DFT results

β-Si<sub>3</sub>N<sub>4</sub>(0001) (6.0 NH<sub>2</sub>/nm², 6.0 NH/nm²), surface N atom (bonded to 2 H and Si, and to Si of the adsorbate; donating an H bond to N; level with the adsorbate-free surface's top heavy atom) beside intact adsorbed SiF2, adsorbed at a surface density of 0.67 × 10¹⁴ per cm² | r2SCAN+rVV10 (remark: at best metastable, as a reacted form is lower) | shortest N–H bond length: 1.02 Å | distance from N to its farthest bonded H neighbor: 1.03 Å | N–Si bond length: 1.80 Å | r(N_surf–Si_ads): 1.97 Å | donated H-bond length (H···N): 1.96 Å
NH<sub>2</sub>/H-terminated AlN(10-10) (one NH<sub>2</sub> on each top-layer Al, one H on each top-layer N), surface N atom (bonded to 3 H and Al; donating an H bond to Cl, donating an H bond to N; 0.1 Å above the adsorbate-free surface's top heavy atom) beside reacted HCl (split into Cl (with no bond to the surface) and H (on N)), adsorbed at a surface density of 1.08 × 10¹⁴ per cm² | r2SCAN+rVV10 (remark: other products may be lower) | shortest N–H bond length: 1.02 Å | distance from N to its farthest bonded H neighbor: 1.05 Å | N–Al bond length: 1.93 Å | donated H-bond length (H···N): 1.90 Å | donated H-bond length (H···Cl): 2.06 Å
clean monoclinic HfO<sub>2</sub>(-111) surface, N atom (bonded to 3 H, and to Hf of the surface; donating an H bond to O) of intact adsorbed NH3, adsorbed at a surface density of 0.76 × 10¹⁴ per cm² | r2SCAN+rVV10 | shortest N–H bond length: 1.01 Å | distance from N to its farthest bonded H neighbor: 1.03 Å | adsorbate–substrate bond distance d(N–Hf): 2.34 Å | donated H-bond length (H···O): 2.21 Å | z − z(top heavy atom of the adsorbate-free surface): 1.2 Å